Calculated properties

Rh2HfY2 [P4/mbm, no. 127] / r2SCAN meta-GGA / real dielectric function ε1(633 nm) 3.0 / imaginary dielectric function ε2(633 nm) 18
Ni5InTe [P4/mmm] / r2SCAN meta-GGA / real dielectric function ε1(633 nm) -11 / imaginary dielectric function ε2(633 nm) 16